Calculated properties

| formula | symmetry | system | method | remark | result |
|---|---|---|---|---|---|
| monoclinic HfO2 | P21/c | S on O's site next to Si on Hf's site, charge +1, spin 1/2, on the O site with 4 Hf at a mean 2.20 Å, about C1 symmetry, nucleus: S with 1 Si at 2.18 Å, 1 O at 2.35 Å and 3 Hf at 2.57 to 2.76 Å, part of the defect and with the most spin | DD-PBE0 on HSE06 geometries | this charge is never the stable one | Voronoi spin population of the atom 0.485 electrons |
| 4H-SiC | - | Ge–O defect pair (Ge_Si–O_C), 4H polytype, charge +1, spin 1/2, on the hexagonal site of C and the quasi-cubic site of Si, about Cs symmetry, nucleus: Si with 4 C at 1.87 to 1.89 Å, 2.96 Å from the atom with the most spin, mean of 2 alike | HSE06 | - | Voronoi spin population of the atom 0.025 electrons; Ns↑ − Ns↓ in the atom's PAW sphere 0.004 electrons; p-orbital spin population in the atom's PAW sphere 0.004 electrons; d-projected spin magnetization within the atom's PAW sphere 0.006 electrons |